First-principles data

With HSE06, we obtain for a single oxygen vacancy near the interface between (100)-oriented orthorhombic Hf0.5Zr0.5O2 and the amorphous Al2O3 beneath it (0.0 Å into the amorphous Al2O3 from interface 1) (remark: one site in one model; this method missed its lab check) an E_t − E_V (+1/0, o-Hf0.5Zr0.5O2) of 4.49 eV.